According to PBEsol, Ti substituting for Ta (site 2 of 3) in Ta3Nb2VC6 (P3m1) (1 in 12) has a density of states N(E) averaged over approximately EF ± 0.4 eV of 0.367 states/eV per atom. According to r²SCAN, the (0001) surface plane of HfGe2 (P6_222) (t_film = 11.6 Å) (remark: doubtful) has a density of states N(E) averaged over approximately EF ± 0.2 eV of 0.454 states/eV per atom.